hydrogen at the Σ5 (210)[001] symmetric tilt grain boundary in fcc silver, one solute atom per 0.75 nm² by PBEsol (remark: the same calculation in r2SCAN missed its lab check) → ΔE$_{seg}$ for the lowest-energy segregation site, bulk Ag interstitial reference (negative = attractive) -0.10 eV